Simulation summary

Calculations on SrCrSn(PO4)3 in R-3, rhombohedral with r2SCAN+U yield a mean Bader basin volume (Sr) of 18.6 Å³, a mean Bader basin volume (Cr) of 7.7 Å³, a mean Bader basin volume (Sn) of 9.5 Å³, a mean Bader basin volume (P) of 2.8 Å³ and a mean Bader basin volume (O) of 15.5 Å³.
With r2SCAN, we obtain for MgZn2Se3 in Cc a distance to the next valence band of 0.00 eV.
Calculations on Sr3YCr2O8 in P1, triclinic with r2SCAN+U yield an elastic constant (C44) of 79.3 GPa, an elastic constant (C55) of 79.4 GPa, an elastic constant (C66) of 99.3 GPa, an elastic constant (C14) of 0.1 GPa, an elastic constant (C15) of 5.9 GPa and an elastic constant (C16) of -2.6 GPa.
Calculations on Ba2Ga7Ge in P-4m2, tetragonal with r2SCAN yield a resistivity times mean free path along worst axis of 84.6 ×10⁻¹⁶ Ω m².
Calculations on Y2MgPdO6 in R-3 with r2SCAN yield an electron mass (in the ab plane) of 5.0 m_e and an electron mass (along c) of 1.9 m_e.
With r2SCAN, we obtain for Y2Cu3Ga5 in Ibam, orthorhombic a states at the Fermi level of 0.35 per eV per atom.
With r2SCAN, we obtain for LaSbF8 in P21/m, monoclinic an electrons per atom (filled shells, La 5d) of 0.9, a band centre from the valence band top (filled shells, La 5d) of -1.96 eV, an electrons per atom (filled shells, La 4f) of 0.2, a band centre from the valence band top (filled shells, La 4f) of -1.04 eV, an electrons per atom (filled shells, Sb 5s) of 0.6 and a band centre from the valence band top (filled shells, Sb 5s) of -7.72 eV.
With r2SCAN, we obtain for V4InGeN2 in P-6m2, hexagonal a shear modulus of 75.7 GPa, a Young's modulus of 191 GPa, a Poisson ratio of 0.26, a density of 6.84 g/cm³, a hydrostatic bulk modulus of 134 GPa and a universal anisotropy index of 0.19.
With r2SCAN+rVV10, we obtain for SrTb2Se4 in Pnma, orthorhombic an electrons per atom (filled shells, Tb 5d) of 1.8, an electrons per atom (filled shells, Se 4p) of 4.9 and a band centre from the valence band top (filled shells, Se 4p) of -1.97 eV.
With r2SCAN+rVV10, we obtain for KLiTlBi in R3m, rhombohedral a volume of 32.7 Å³ per atom.
With r2SCAN, we obtain for Sc2Pd8Au in C2/m, monoclinic an absorption of a small sphere in water (400 to 700 nm) of 15 μm²/μm³ and an absorption of a small sphere in water (700 to 1350 nm) of 5.0 μm²/μm³.
With r2SCAN, we obtain for MgPd2In3 in Cmcm, orthorhombic an electrons per atom (filled shells, Pd 4d) of 9.4, a band centre from the Fermi level (filled shells, Pd 4d) of -3.46 eV, an electrons per atom (filled shells, In 5s) of 1.1, a band centre from the Fermi level (filled shells, In 5s) of -5.88 eV, an electrons per atom (filled shells, In 5p) of 2.1 and a band centre from the Fermi level (filled shells, In 5p) of -3.12 eV.
With r2SCAN+U, we obtain for BiMgCoO5 in P21/c an electrons per atom (filled shells, O 2p) of 5.1 and a band centre from the valence band top (filled shells, O 2p) of -2.43 eV.
With r2SCAN, we obtain for LaY3N4 in P2/c an elastic constant (C44) of 101 GPa, an elastic constant (C55) of 106 GPa, an elastic constant (C66) of 107 GPa, an elastic constant (C15) of 2.5 GPa, an elastic constant (C25) of -3.6 GPa and an elastic constant (C35) of 0.5 GPa.
With r2SCAN, we obtain for Ca7Au3 in Pbca, orthorhombic a resistivity times mean free path along worst axis of 58.4 ×10⁻¹⁶ Ω m².
Calculations on monoclinic Na3Fe2(PO4)3 in C2/c, monoclinic with r2SCAN+U yield a nearest neighbours (P–O) of 1.53 Å, a nearest neighbours (Fe–O) of 1.91 Å and a nearest neighbours (Na–O) of 2.37 Å.
Calculations on Cs3Mo6O2(PO4)2(P2O7)4 in P-1, triclinic with r2SCAN+U yield an electrons per atom (filled shells, O 2p) of 5.0 and a band centre from the Fermi level (filled shells, O 2p) of -4.97 eV.
Calculations on ordered TiGe0.75Si0.25 in P21/m, monoclinic with r2SCAN yield a permittivity at 633 nm (ε1) of 1.6 and a permittivity at 633 nm (ε2) of 18.
Calculations on Ra2InRuO6 in Fm-3m, cubic with r2SCAN yield an electrons per atom (filled shells, In 5s) of 0.5, a band centre from the valence band top (filled shells, In 5s) of -6.28 eV, an electrons per atom (filled shells, In 5p) of 0.7, a band centre from the valence band top (filled shells, In 5p) of -4.58 eV, an electrons per atom (filled shells, Ru 4d) of 5.6 and a band centre from the valence band top (filled shells, Ru 4d) of -3.99 eV.
With r2SCAN+rVV10, we obtain for BaCa2CdS4 in Cmcm, orthorhombic an energy above hull of 65 meV/atom, a cohesive energy of 4.54 eV/atom and a density of 3.77 g/cm³.
Calculations on La2AgP2O in C2/m, monoclinic with r2SCAN yield a hole mass (along b) of 0.28 m_e, a hole mass (at 12° from the normal to the ab plane) of 0.58 m_e and a hole mass (at 12° from a) of 4.8 m_e.
Calculations on InSnF3 in Cmcm, orthorhombic with r2SCAN+rVV10 yield a mean Bader basin volume (In) of 26.3 Å³, a mean Bader basin volume (Sn) of 23.6 Å³ and a mean Bader basin volume (F) of 14.2 Å³.
Calculations on NiGeS3 in Amm2, orthorhombic with r2SCAN+SOC yield a valence spin splitting of 14 meV, a valence spin splitting coefficient α of 0.22 eV Å and a conduction spin splitting of 13 meV.
Calculations on SrPtAl9 in P63/mmc with r2SCAN yield a states at the Fermi level per eV per atom of its element (Sr 4d) of 0.26, a states at the Fermi level per eV per atom of its element (Pt 5d) of 0.11 and a states at the Fermi level per eV per atom of its element (Al 3p) of 0.18.